Computed values

| compound | space group | method | electronic permittivity by r2SCAN |
|---|---|---|---|
| BaMgH2F2 | Cmc21 | r2SCAN | 3.03 |
| GaCsI4 | I-42m | r2SCAN | 3.16 |
| Nb3Na2RbO9 | Amm2 | r2SCAN | 4.82 |
| Sr2SiSeS3 | P2_1 | r2SCAN | 4.43 |